Simulation summary

Formula; Space group; Case; Functional; Thermopower at room temperature for a doping level of 1e+18 cm⁻³ [μV K⁻¹]; Thermopower at room temperature for a doping level of 1e+19 cm⁻³ [μV K⁻¹]; Thermopower at room temperature for a doping level of 1e+20 cm⁻³ [μV K⁻¹]; Thermopower at room temperature for a doping level of 1e+21 cm⁻³ [μV K⁻¹]
orthorhombic AuCdCsS₂; No. 67; conduction-band electrons; r2SCAN+SOC; -469; -276; -109; -28